scalar-relativistic LDA predicts that a free pair of neutral iron and yttrium atoms (pair energy minus the sum of the isolated-atom energies, lowest state found) (remark: not checked against measurements) has an interaction energy (2 Å apart) of -4.172 eV. scalar-relativistic LDA gives a free pair of neutral carbon and nitrogen atoms (pair energy minus the sum of the isolated-atom energies, lowest state found) (remark: not checked against measurements) an interaction energy (0.25 Å apart) of 656.7 eV, an interaction energy (0.3 Å apart) of 440.6 eV, an interaction energy (0.35 Å apart) of 311.3 eV, an interaction energy (0.4 Å apart) of 229.5 eV, an interaction energy (0.45 Å apart) of 172.2 eV and an interaction energy (0.5 Å apart) of 127.4 eV. scalar-relativistic r2SCAN predicts that a pair of neutral W atoms in vacuum (pair energy minus the sum of the isolated-atom energies, lowest state found) (remark: not checked against measurements; lacks spin-orbit coupling, which matters here) has an interaction energy (1.1 Å apart) of 155.8 eV, an interaction energy (1.2 Å apart) of 91.70 eV, an interaction energy (1.3 Å apart) of 52.72 eV, an interaction energy (1.4 Å apart) of 28.86 eV, an interaction energy (1.5 Å apart) of 14.39 eV and an interaction energy (1.6 Å apart) of 5.811 eV. scalar-relativistic CCSD(T) gives an isolated pair of neutral B and Zn atoms (lowest electronic state found, relative to the separate atoms) (remark: not checked against measurements) an interaction energy (1.4 Å apart) of 4.887 eV, an interaction energy (1.5 Å apart) of 3.183 eV, an interaction energy (1.6 Å apart) of 1.872 eV, an interaction energy (1.8 Å apart) of 0.444 eV and an interaction energy (2 Å apart) of -0.089 eV. scalar-relativistic ωB97M-V gives a free pair of neutral scandium and silver atoms (pair energy minus the sum of the isolated-atom energies, lowest state found) (remark: not checked against measurements) an interaction energy (0.25 Å apart) of 10174.3 eV, an interaction energy (0.3 Å apart) of 6728.4 eV, an interaction energy (0.35 Å apart) of 4519.7 eV, an interaction energy (0.4 Å apart) of 3164.8 eV, an interaction energy (0.45 Å apart) of 2287.0 eV and an interaction energy (0.5 Å apart) of 1694.8 eV. scalar-relativistic LDA gives a free pair of neutral chromium and germanium atoms (pair energy minus the sum of the isolated-atom energies, lowest state found) (remark: not checked against measurements) an interaction energy (1.2 Å apart) of 37.63 eV, an interaction energy (1.3 Å apart) of 22.77 eV, an interaction energy (1.4 Å apart) of 13.45 eV, an interaction energy (1.5 Å apart) of 7.495 eV, an interaction energy (1.6 Å apart) of 3.665 eV and an interaction energy (1.8 Å apart) of -0.296 eV. scalar-relativistic MP2 predicts that a free pair of neutral sodium and iridium atoms (pair energy minus the sum of the isolated-atom energies, lowest state found) (remark: not checked against measurements; lacks spin-orbit coupling, which matters here) has an interaction energy (0.9 Å apart) of 155.7 eV, an interaction energy (1 Å apart) of 97.88 eV, an interaction energy (1.1 Å apart) of 61.17 eV, an interaction energy (1.2 Å apart) of 38.09 eV, an interaction energy (1.3 Å apart) of 23.81 eV and an interaction energy (1.4 Å apart) of 15.07 eV. scalar-relativistic Hartree-Fock gives a free pair of neutral hydrogen and silver atoms (pair energy minus the sum of the isolated-atom energies, lowest state found) (remark: not checked against measurements) an interaction energy (1.2 Å apart) of 1.267 eV and an interaction energy (1.3 Å apart) of 0.117 eV. scalar-relativistic LDA gives a free pair of neutral iron and gallium atoms (pair energy minus the sum of the isolated-atom energies, lowest state found) (remark: not checked against measurements) an interaction energy (1.2 Å apart) of 33.51 eV, an interaction energy (1.3 Å apart) of 20.49 eV, an interaction energy (1.4 Å apart) of 11.96 eV, an interaction energy (1.5 Å apart) of 6.518 eV, an interaction energy (1.6 Å apart) of 2.886 eV and an interaction energy (1.8 Å apart) of -0.752 eV. scalar-relativistic Hartree-Fock predicts that a free pair of neutral chlorine and strontium atoms (pair energy minus the sum of the isolated-atom energies, lowest state found) (remark: not checked against measurements) has an interaction energy (0.2 Å apart) of 11766.6 eV, an interaction energy (0.25 Å apart) of 7202.3 eV, an interaction energy (0.3 Å apart) of 4704.5 eV, an interaction energy (0.35 Å apart) of 3259.0 eV, an interaction energy (0.4 Å apart) of 2360.0 eV and an interaction energy (0.45 Å apart) of 1711.0 eV. scalar-relativistic MP2 gives a free pair of neutral boron and calcium atoms (pair energy minus the sum of the isolated-atom energies, lowest state found) (remark: not checked against measurements) an interaction energy (0.35 Å apart) of 704.5 eV, an interaction energy (0.4 Å apart) of 507.0 eV, an interaction energy (0.45 Å apart) of 378.3 eV, an interaction energy (0.5 Å apart) of 291.4 eV, an interaction energy (0.6 Å apart) of 182.3 eV and an interaction energy (0.7 Å apart) of 113.6 eV. scalar-relativistic ωB97M-V predicts that an isolated pair of neutral F and Bi atoms (lowest electronic state found, relative to the separate atoms) (remark: not checked against measurements; lacks spin-orbit coupling, which matters here) has an interaction energy (0.9 Å apart) of 149.4 eV, an interaction energy (1 Å apart) of 93.96 eV, an interaction energy (1.1 Å apart) of 57.09 eV, an interaction energy (1.2 Å apart) of 33.44 eV, an interaction energy (1.3 Å apart) of 18.49 eV and an interaction energy (1.4 Å apart) of 9.154 eV. scalar-relativistic ωB97M-V predicts that a free pair of neutral yttrium and bismuth atoms (pair energy minus the sum of the isolated-atom energies, lowest state found) (remark: not checked against measurements; lacks spin-orbit coupling, which matters here) has an interaction energy (1.1 Å apart) of 198.0 eV, an interaction energy (1.2 Å apart) of 134.2 eV, an interaction energy (1.3 Å apart) of 92.34 eV, an interaction energy (1.4 Å apart) of 63.87 eV, an interaction energy (1.5 Å apart) of 44.10 eV and an interaction energy (1.6 Å apart) of 30.20 eV. scalar-relativistic LDA gives an isolated pair of neutral Br and I atoms (lowest electronic state found, relative to the separate atoms) (remark: not checked against measurements) an interaction energy (1.3 Å apart) of 67.44 eV, an interaction energy (1.4 Å apart) of 44.64 eV, an interaction energy (1.5 Å apart) of 28.82 eV, an interaction energy (1.6 Å apart) of 17.92 eV, an interaction energy (1.8 Å apart) of 5.414 eV and an interaction energy (2 Å apart) of -0.152 eV. scalar-relativistic Hartree-Fock predicts that a free pair of neutral antimony and tantalum atoms (pair energy minus the sum of the isolated-atom energies, lowest state found) (remark: not checked against measurements) has an interaction energy (0.4 Å apart) of 8188.7 eV, an interaction energy (0.45 Å apart) of 5642.6 eV, an interaction energy (0.5 Å apart) of 4011.4 eV, an interaction energy (0.6 Å apart) of 2185.5 eV, an interaction energy (0.7 Å apart) of 1253.9 eV and an interaction energy (0.8 Å apart) of 740.7 eV. scalar-relativistic LDA gives an isolated pair of neutral B and Nb atoms (lowest electronic state found, relative to the separate atoms) (remark: not checked against measurements) an interaction energy (0.125 Å apart) of 9536.8 eV, an interaction energy (0.15 Å apart) of 6884.9 eV, an interaction energy (0.2 Å apart) of 4015.9 eV, an interaction energy (0.25 Å apart) of 2604.7 eV, an interaction energy (0.3 Å apart) of 1760.6 eV and an interaction energy (0.35 Å apart) of 1210.5 eV.